First-principles data

Within r2SCAN, La3Nb2Ge2 (Cmmm, orthorhombic) is found to have a ρ_calc of 6.80 g cm⁻³, a decomposition energy (negative if stable) of 106 meV atom⁻¹, a cohesive energy Ec of 5.18 eV atom⁻¹ and a DOS at EF of 0.65 per eV per atom. Sr3La2As4 (Cmcm, orthorhombic) was studied in r2SCAN, where its ρ_calc equals 4.79 g cm⁻³, its decomposition energy (negative if stable) equals 140 meV atom⁻¹, its cohesive energy Ec equals 4.18 eV atom⁻¹ and its DOS at EF equals 0.07 per eV per atom. Cs2As3 (Fmmm, orthorhombic) was studied in SCAN, where its ρ_calc equals 4.05 g cm⁻³. Within r²SCAN+rVV10, Ni2OH2 (Cmm2) is found to have a ρ_calc of 5.69 g cm⁻³, a decomposition energy (negative if stable) of 45 meV atom⁻¹, a cohesive energy Ec of 4.06 eV atom⁻¹ and a DOS at EF of 0.44 per eV per atom. Within r2SCAN, In2WO3 (P-1) (no spin) is found to have a ρ_calc of 7.19 g cm⁻³, a cohesive energy Ec of 5.07 eV atom⁻¹ and a DOS at EF of 0.085 per eV per atom. U2Ir3Zn (P6_3/mmc, hexagonal) was studied in r2SCAN, where its ρ_calc equals 17.73 g cm⁻³, its decomposition energy (negative if stable) equals -17 meV atom⁻¹, its cohesive energy Ec equals 6.26 eV atom⁻¹ and its DOS at EF equals 0.96 per eV per atom. Within r²SCAN+rVV10, LaNbS4 (P2/c, monoclinic) is found to have a ρ_calc of 4.27 g cm⁻³, a decomposition energy (negative if stable) of 60 meV atom⁻¹ and a cohesive energy Ec of 5.53 eV atom⁻¹. Within r²SCAN+rVV10, Sn3Se7 (P1, triclinic) is found to have a ρ_calc of 5.56 g cm⁻³, a decomposition energy (negative if stable) of 12 meV atom⁻¹ and a cohesive energy Ec of 3.32 eV atom⁻¹. Au2Hf2O5 (P2_1/c, monoclinic) was studied in r2SCAN, where its ρ_calc equals 11.80 g cm⁻³, its decomposition energy (negative if stable) equals 117 meV atom⁻¹, its cohesive energy Ec equals 6.20 eV atom⁻¹ and its DOS at EF equals 0.18 per eV per atom. TaMo4C (P4/nmm) was studied in r2SCAN, where its ρ_calc equals 11.20 g cm⁻³, its decomposition energy (negative if stable) equals 3 meV atom⁻¹, its cohesive energy Ec equals 6.58 eV atom⁻¹ and its DOS at EF equals 0.57 per eV per atom. Within r²SCAN+U, Cu5O4 (P4/mbm, tetragonal) is found to have a ρ_calc of 6.38 g cm⁻³ and a decomposition energy (negative if stable) of 35 meV atom⁻¹. Within r²SCAN+rVV10, RuVO5 (P-1) is found to have a ρ_calc of 5.36 g cm⁻³, a decomposition energy (negative if stable) of 24 meV atom⁻¹ and a cohesive energy Ec of 5.46 eV atom⁻¹. Cu5NiAl6Se10S2 (Pmm2) was studied in r2SCAN, where its ρ_calc equals 4.61 g cm⁻³, its cohesive energy Ec equals 3.95 eV atom⁻¹ and its DOS at EF equals 0.077 per eV per atom. Mg2HgO3 (P-3m1, trigonal) was studied in r²SCAN+rVV10, where its ρ_calc equals 6.96 g cm⁻³, its decomposition energy (negative if stable) equals 197 meV atom⁻¹ and its cohesive energy Ec equals 4.12 eV atom⁻¹. HfSe (P-3m1) (no spin) was studied in r²SCAN+rVV10, where its ρ_calc equals 8.84 g cm⁻³, its cohesive energy Ec equals 5.51 eV atom⁻¹ and its DOS at EF equals 1.011 per eV per atom. Within r²SCAN+rVV10, InAlSnO4 (Pc, monoclinic) is found to have a ρ_calc of 6.03 g cm⁻³, a decomposition energy (negative if stable) of 75 meV atom⁻¹ and a cohesive energy Ec of 5.27 eV atom⁻¹.